Computed values

ZrTa2C3 [P-3m1] by rSCAN → average DOS within approximately ±0.4 eV of the Fermi level 0.272 states/eV per atom
TiWAl6 [C2/m] by BLYP → average DOS within approximately ±0.4 eV of the Fermi level 0.286 states/eV per atom